the reaction RuCl(CO)* → Ru(CO)* + Cl* on Ru(0001) / harmonic transition-state theory on r2SCAN+rVV10//rev-vdW-DF2 (remark: the same calculation in rev-vdW-DF2 missed its lab check on barriers) / lg(k_fwd/s⁻¹) at 200 °C: 8.7 / lg(k_fwd/s⁻¹) at 300 °C: 9.4 / lg(k_fwd/s⁻¹) at 400 °C: 9.9 / log10 of the reverse reaction rate per site in s⁻¹ at unit coverages and 300 °C: 10.5
reaction MoH(EtCp)2* → MoH(EtCp)* + (EtCp)* on Mo(110) / harmonic transition-state theory on optB88-vdW//rev-vdW-DF2 (remark: the same calculation in rev-vdW-DF2 missed its lab check on barriers) / lg(k_fwd/s⁻¹) at 200 °C: 10.6 / lg(k_fwd/s⁻¹) at 300 °C: 11.1 / lg(k_fwd/s⁻¹) at 400 °C: 11.4 / log10 of the reverse reaction rate per site in s⁻¹ at unit coverages and 300 °C: 8.8
Rh(acac)2(ad) + O(ad) → Rh(CH₃C(O)CHC(CH₂)O)(acac)(ad) + OH(ad) on the (211) face of rhodium, acac: acetylacetonate / harmonic transition-state theory on r2SCAN+rVV10//rev-vdW-DF2 (remark: the same calculation in rev-vdW-DF2 missed its lab check on barriers; the barrier may be too low, as DFT didn't follow the whole path; the slab's lower magnetic state isn't used) / lg(k_f/s⁻¹) at 200 °C, site-normalised, unit coverages: 1.2 / lg(k_f/s⁻¹) at 300 °C, site-normalised, unit coverages: 3.1 / lg(k_f/s⁻¹) at 400 °C, site-normalised, unit coverages: 4.4 / log10 of the reverse reaction rate per site in s⁻¹ at unit coverages and 300 °C: -2.1
the reaction BHOC(CH3)(CHC(CH3)(O))* → BOC(CH3)(CHC(CH3)(O))* + H* on Ir(111) / harmonic transition-state theory on optB88-vdW//rev-vdW-DF2 (remark: the same calculation in rev-vdW-DF2 missed its lab check on barriers; no saddle, as the path falls straight to the products) / lg(k_fwd/s⁻¹) at 200 °C: 9.7 / lg(k_fwd/s⁻¹) at 300 °C: 10.1 / lg(k_fwd/s⁻¹) at 400 °C: 10.4 / log10 of the reverse reaction rate per site in s⁻¹ at unit coverages and 300 °C: 5.0